DFT results

Calculations on Pd substituting for one Si atom in the topmost atomic layer of Si-terminated C54 TiSi2(111) (axis convention a < b < c) with r2SCAN+rVV10 on rescaled rev-vdW-DF2 geometries (remark: the same calculation in rev-vdW-DF2 missed its lab check on pure metals; the clean surface is partly reconstructed; metastable, as the impurity lies lower away from the site) yield a substitution energy (Pd taken from solid Pd, Si returned to solid Si) of 0.49 eV and a segregation energy (from the like site 4.4 Å deep, negative if this site is favored) of -0.25 eV.